- UZrN2 (R-3m), neutral N vacancy: DFT-r2SCAN change in total cell magnetization due to one vacancy 0.84 μ_B
- ThCr2Si2-type Ir2YSi2, neutral vacant Y site (Va_Y): DFT-r2SCAN change in total cell magnetization due to one vacancy 0.00 μ_B
- triclinic Ta8Ir8Ca15NaO48 (No. 1), neutral vacant O site (Va_O): DFT-r2SCAN change in total cell magnetization due to one vacancy 0.98 μ_B
- tetragonal AlAsO4 (No. 113), neutral vacant O site (Va_O): DFT-r2SCAN change in total cell magnetization due to one vacancy 0.00 μ_B
- Mg2TlIn5Si2As2P8 (P-421m), neutral Mg vacancy: DFT-r2SCAN change in total cell magnetization due to one vacancy 1.01 μ_B
- trigonal TaHfBa2O6 (No. 164), neutral vacant O site (Va_O): DFT-r2SCAN change in total cell magnetization due to one vacancy 0.00 μ_B
- quaternary Heusler SnRhCoMn (No. 216), neutral vacant Co site (Va_Co): DFT-r2SCAN change in total cell magnetization due to one vacancy -1.28 μ_B
- rhombohedral V2Sr3O8 (No. 166), neutral vacant O site (Va_O): DFT-r2SCAN change in total cell magnetization due to one vacancy 0.00 μ_B
- Lu2CdSe4 (Fd-3m), neutral Se vacancy: r²SCAN+rVV10 change in total cell magnetization due to one vacancy 0.00 μ_B
- monoclinic Al3ScCo2O8 (No. 4), neutral vacant O site (Va_O): r²SCAN+U change in total cell magnetization due to one vacancy 0.00 μ_B
- rhombohedral AlGaO3 (No. 155), neutral vacant O site (Va_O): DFT-r2SCAN change in total cell magnetization due to one vacancy 0.00 μ_B
- orthorhombic RbB4CN3 (No. 51), neutral vacant N site (Va_N): DFT-r2SCAN change in total cell magnetization due to one vacancy 1 μ_B
- triclinic V5Zn6Li6SbO24 (No. 1), neutral vacant O site (Va_O): DFT-r2SCAN change in total cell magnetization due to one vacancy 0.00 μ_B
- hexagonal Mo2TaKSe6 (No. 189), neutral vacant Se site (Va_Se): r²SCAN+rVV10 change in total cell magnetization due to one vacancy 0.00 μ_B
- Y3Ni2RhAs3 (Cmcm), neutral Y vacancy: DFT-r2SCAN change in total cell magnetization due to one vacancy 0.00 μ_B
- HfPtGa (F-43m), neutral Ga vacancy: DFT-r2SCAN change in total cell magnetization due to one vacancy -6.42 μ_B
- triclinic Ta2Cu3O8 (No. 2), neutral vacant O site (Va_O): DFT-r2SCAN change in total cell magnetization due to one vacancy 2 μ_B
- La2NbVO6 (P21/c), neutral O vacancy: DFT-r2SCAN change in total cell magnetization due to one vacancy 0.00 μ_B
- tetragonal Th16Ni15CuN32 (No. 87), neutral vacant N site (Va_N): DFT-r2SCAN change in total cell magnetization due to one vacancy 0.46 μ_B
- W3SeF16 (P1), neutral W vacancy: DFT-r2SCAN change in total cell magnetization due to one vacancy 0.00 μ_B
- orthorhombic Ag6BiO11C (No. 44), neutral vacant O site (Va_O): r²SCAN+rVV10 change in total cell magnetization due to one vacancy -0.85 μ_B
- trigonal MnNa2TeO6 (No. 163), neutral vacant O site (Va_O): r²SCAN+rVV10 change in total cell magnetization due to one vacancy 0.00 μ_B
- monoclinic TiNi2Li3O6 (No. 5), neutral vacant O site (Va_O): r²SCAN+U change in total cell magnetization due to one vacancy 0.00 μ_B
- monoclinic La2N2S (No. 15), neutral vacant La site (Va_La): DFT-r2SCAN change in total cell magnetization due to one vacancy 0.32 μ_B